Task: estimate the r²SCAN+rVV10 result for BPN3H9 [P2_1/c].
Answer: CBM effective mass 0.62 m₀

Q: What does r2SCAN give for ErRu2P2 [I4/mmm]?
A: The reflectance (λ = 450 nm) is 40 %, the reflectance (λ = 550 nm) is 44 %, the reflectance (λ = 633 nm) is 47 % and the reflectance (λ = 650 nm) is 47 %.

Task: estimate the r2SCAN result for Mg13Rh [C2/m].
Answer: ratio of absorption cross-section to particle volume for a small sphere suspended in water at wavelengths of 400 to 700 nm 9.1 μm²/μm³ and ratio of absorption cross-section to particle volume for a small sphere suspended in water at wavelengths of 700 to 1350 nm 2.3 μm²/μm³

Task: estimate the r2SCAN result for La2Zn15Al2 [R-3m].
Answer: calculated bandgap 0.00 eV

Q: What does HSE06 give for C9H11ClN6O2 [P2_1]?
A: The calculated bandgap is 3.52 eV.

Q: What does r2SCAN give for AgCu2HS2O10 [C2/m]?
A: The density of states effective mass for electrons is 13 m₀, the conduction-band effective DOS at 300 K is 1.2e+21 cm^-3, the E_CB2 − E_CB1 is 0.39 eV, the hole effective mass mh* is 4.1 m₀, the density-of-states mass md* for holes is 4.4 m₀ and the valence-band effective DOS at 300 K is 2.4e+20 cm^-3.

Q: What does r2SCAN give for ZrPt2 [I4/mmm]?
A: The avg. Im ε_inter for λ from 800 to 2500 nm is 23.

Q: What does r2SCAN give for Hf3TiAs4 [P3m1]?
A: The minimum Ti–As interatomic distance is 2.54 Å and the minimum Hf–As interatomic distance is 2.65 Å.